As on the Si site at the (101) twin boundary in MnP-type NiSi (one segregated atom for every 1.01 nm² of boundary) was studied in r²SCAN (remark: not checked against measurements), where its segregation energy from a substitutional site in bulk NiSi (negative if bound) (most stable site) equals -0.25 eV. (Zn, V) co-doped layered hexagonal AlN with 25% Zn and 12.5% V on the cation sites, layers held flat (unstressed, disorder represented by a single Al30Zn12V6N48 quasirandom cell) was studied in r²SCAN (remark: not checked against measurements), where its energy relative to the wurtzite phase equals 193.0 meV per formula unit.